DFT results

Ir₆NbW [P6̄m2, no. 187] by r2SCAN (remark: metallic, and in good metals electrons carry most of the heat) -> carrier thermal conductivity at room temperature according to the Wiedemann–Franz law 51 W/m·K, Pugh's ductility index (B/G) 1.75, longitudinal speed of sound 5.59 km s⁻¹, S-wave velocity V_S 3.19 km s⁻¹, v_m 3.54 km s⁻¹, Debye temperature 431 K, κ_ph,min 1.1 W/m·K
Al₃Cu₂ [P3̄m1, no. 164] by r2SCAN (remark: metallic, and in good metals electrons carry most of the heat) -> carrier thermal conductivity at room temperature according to the Wiedemann–Franz law 110 W/m·K, Pugh's ductility index (B/G) 1.81, longitudinal speed of sound 6.57 km s⁻¹, S-wave velocity V_S 3.71 km s⁻¹, v_m 4.12 km s⁻¹, Debye temperature 503 K, κ_ph,min 1.3 W/m·K
SbZr₂ [I4/mmm, no. 139] by r2SCAN (remark: metallic, and in good metals electrons carry most of the heat) -> carrier thermal conductivity at room temperature according to the Wiedemann–Franz law 20 W/m·K, Pugh's ductility index (B/G) 3.20, longitudinal speed of sound 4.65 km s⁻¹, S-wave velocity V_S 2.18 km s⁻¹, v_m 2.46 km s⁻¹, Debye temperature 258 K, κ_ph,min 0.63 W/m·K
Ca₂InN [Cmcm, no. 63] by r2SCAN (remark: metallic, and in good metals electrons carry most of the heat) -> carrier thermal conductivity at room temperature according to the Wiedemann–Franz law 7.1 W/m·K, Pugh's ductility index (B/G) 1.44, longitudinal speed of sound 4.84 km s⁻¹, S-wave velocity V_S 2.91 km s⁻¹, v_m 3.21 km s⁻¹, Debye temperature 342 K, κ_ph,min 0.76 W/m·K
HfIrMgRh [F4̄3m, no. 216] by r2SCAN (remark: metallic, and in good metals electrons carry most of the heat) -> carrier thermal conductivity at room temperature according to the Wiedemann–Franz law 80 W/m·K, Pugh's ductility index (B/G) 2.05, longitudinal speed of sound 4.87 km s⁻¹, S-wave velocity V_S 2.65 km s⁻¹, v_m 2.95 km s⁻¹, Debye temperature 350 K, κ_ph,min 0.89 W/m·K
RuPdGaAl [Pmmm] by r2SCAN (remark: metallic, and in good metals electrons carry most of the heat) -> carrier thermal conductivity at room temperature according to the Wiedemann–Franz law 100 W/m·K, Pugh's ductility index (B/G) 2.16, longitudinal speed of sound 5.93 km s⁻¹, S-wave velocity V_S 3.17 km s⁻¹, v_m 3.54 km s⁻¹, Debye temperature 441 K, κ_ph,min 1.2 W/m·K
LaNRh₂Si₂ [I4/mmm, no. 139] by r2SCAN (remark: metallic, and in good metals electrons carry most of the heat) -> carrier thermal conductivity at room temperature according to the Wiedemann–Franz law 25 W/m·K, Pugh's ductility index (B/G) 2.20, longitudinal speed of sound 6.28 km s⁻¹, S-wave velocity V_S 3.34 km s⁻¹, v_m 3.73 km s⁻¹, Debye temperature 442 K, κ_ph,min 1.1 W/m·K
Y2AgGe [Amm2] by r2SCAN (remark: metallic, and in good metals electrons carry most of the heat) -> carrier thermal conductivity at room temperature according to the Wiedemann–Franz law 17 W/m·K, Pugh's ductility index (B/G) 1.72, longitudinal speed of sound 4.69 km s⁻¹, S-wave velocity V_S 2.69 km s⁻¹, v_m 2.99 km s⁻¹, Debye temperature 307 K, κ_ph,min 0.67 W/m·K